At the GGA-PBE level, a (110) slab of Sc2PtZn intermetallic (space group Fm-3m) (film 6.9 angstroms in thickness) shows a density of states within about 0.2 eV of the Fermi level of 0.888 states/eV per atom.
According to GGA-PBE, a (0001) slab of hexagonal CuS (film 13.5 angstroms in thickness) has a density of states within about 0.2 eV of the Fermi level of 0.223 states/eV per atom.
According to GGA-PBEsol, N_O (site 1 of 3) in GeMgO6Sc2 (space group P21/c) (1/24 substitution) has a net spin moment of the cell of 1 μB and a largest spin moment on one atom of 0.553 μB.
At the GGA-PBEsol level, a neutral O vacancy (next to 2 Ge and 1 Sn) in SnGeO4 (space group Cmmm) (24-atom cell, from the pure elements) shows a defect formation energy of 3.8 eV.